Calculated properties

Task: estimate the GGA-PBEsol result for the (110) surface plane of Mn₂PtPd (Pmmm) (d_slab = 8.9 Å) (remark: not the ground state; doubtful: differences from other cells or methods may come from unequal k-meshes, smearings or other settings).
Answer: maximum local spin moment 3.912 Bohr magnetons

Task: estimate the r²SCAN result for Fe(Mn) in MnIr₂Co (P4/mmm) (1 out of 8) (remark: doubtful).
Answer: maximum local spin moment 3.479 Bohr magnetons

Task: estimate the HSE06 result for YbVO₃ (Pnma).
Answer: maximum local spin moment 1.453 Bohr magnetons
When YbVO3 (Pnma) is measured, the ordered moment is 1.2 μB (distorted perovskite, for V, 4.2 K, neutron diffraction).

Task: estimate the r2SCAN+rVV10 result for Re(Pt) in 1T-PtSe₂ (P-3m1) (1 out of 9) (remark: doubtful).
Answer: maximum local spin moment 1.943 Bohr magnetons

Q: What does HSE06 give for Ba₂InReO₆ (Fm-3m)?
A: The maximum local spin moment is 1.627 Bohr magnetons.

Q: What does r²SCAN give for Sr(La) in BaLaNO (R3m) (1 out of 7)?
A: The maximum local spin moment is 0.126 Bohr magnetons.

Q: What does r2SCAN+rVV10 give for CuB₂SnO₆ (P-1)?
A: The maximum local spin moment is 0.737 Bohr magnetons.

Q: What does GGA-PBEsol give for ScVAsPO8 (Cm)?
A: The maximum local spin moment is 1.398 Bohr magnetons and the ΔE_mix vs. C2/m ScVP₂O₈ and C2/m ScVAs₂O₈ is 6.622 meV atom⁻¹.

Q: What does PBEsol+D3(BJ) give for neutral Vac(In) (site 3 of 3) in KIn₅S₈ (C2/m) (28 atoms/cell) (remark: doubtful: the cell, or its vacuum, may be too small for this result)?
A: The maximum local spin moment is 0.393 Bohr magnetons.

Q: What does r²SCAN give for the (110) surface plane of Fr₃FeF₆ (Fm-3m) (d_slab = 10.1 Å)?
A: The maximum local spin moment is 4.172 Bohr magnetons.

Q: What does HSEsol give for the (001) surface plane of CaCoF₄ (I4₁/a) (d_slab = 10.9 Å)?
A: The maximum local spin moment is 2.675 Bohr magnetons.

Task: estimate the HISS result for the (100) surface plane of BaCoTe₂O₈ (C2/m) (d_slab = 4.2 Å).
Answer: maximum local spin moment 0.897 Bohr magnetons